DFT results

Compound; Symmetry; System; Method; Remark; Result
HfNi6Al; No. 123; -; DFT (PBEsol); without LO-TO splitting; highest optical phonon frequency at Γ 338 cm⁻¹
ScAg2GaS4; I-4; -; DFT (LDA); -; formation enthalpy -0.88 eV per atom
Ca4ZnCdAs4; No. 8; -; r2SCAN+D3(BJ); -; direction-averaged hole mass m_h (harmonic mean) 0.310 m0
TiAuAg2; No. 139; using the ScAuAg2 cell parameters; HISS; -; "electronic density of states near the Fermi level (within about 0.2 eV) 0.337 states/eV per atom; spin polarisation in the vicinity of the Fermi level -3.27 %; maximum site-projected spin moment 1.609 μB"
AlSbO4; P21; -; HISS+SOC; -; average volume per atom 20.3 Å3/atom
Ti3In; No. 221; -; PBEsol+DMFT; -; "largest long-lived d-shell local moment in the paramagnetic state 0.300 μB; highest instantaneous on-site magnetic moment of the d electrons 1.699 μB; quasiparticle mass renormalization 1.326"
NaScOsH6; No. 216; -; RPA@r2SCAN; -; formation enthalpy -0.41 eV per atom
Pb2Hg4Se3S3; No. 1; -; PET-OMAD-S (machine-learned potential); -; average volume per atom 29.0 Å3/atom
Na2LiPO4; I-42m; -; DFT (r2SCAN); -; formation enthalpy -2.36 eV per atom
AgCu2I4; No. 111; biaxial ε_∥ = +2.4%, (001) plane; GFN1-xTB (tight binding); -; lowest Γ-point phonon frequency excluding acoustic modes (imaginary reported as negative) 44.25 cm⁻¹
CaNiF6; No. 148; -; RPA@r2SCAN; doubtful: it includes the strain energy of another functional's geometry; formation enthalpy -2.47 eV per atom
ZrGa2Al; No. 123; -; DFT (LDA); -; calculated E_g 0.00 eV